DFT results

1. wurtzite GaN (space group P63mc), interstitial W, charge +3, spin 1/2, about Cs symmetry, nucleus: Ga with 4 N at 1.86 to 2.12 Å and 1 Ga at 2.48 Å, 3.29 Å from the atom with the most spin, mean of 2 alike: DD-PBE0 on HSE06 geometries nuclear quadrupole coupling constant (NQCC) of gallium-69 -40.3 MHz, net unpaired spin inside the atomic Voronoi polyhedron 0.008 electrons
2. IGZO (space group P2/m), Ga_Zn-Vac_In associate, Ga and Zn ordered in rows, charge -1, spin 1/2, on the In site with 6 O at a mean 2.19 Å, about Cs symmetry, nucleus: Ga with 5 O at 1.85 to 2.17 Å, 4.63 Å from the atom with the most spin, mean of 2 alike: r²SCAN on HSE06 geometries nuclear quadrupole coupling constant (NQCC) of gallium-69 -14.9 MHz, net unpaired spin inside the atomic Voronoi polyhedron 0.000 electrons
3. monoclinic gallium(III) oxide, Ni_Ga, charge 0, spin 1/2, on the Ga site with 6 O at a mean 2.00 Å, about C1 symmetry, nucleus: Ga with 4 O at 1.81 to 1.87 Å, 3.37 Å from the atom with the most spin: PBEsol on HSE06 geometries nuclear quadrupole coupling constant (NQCC) of gallium-69 -17.0 MHz, net unpaired spin inside the atomic Voronoi polyhedron 0.005 electrons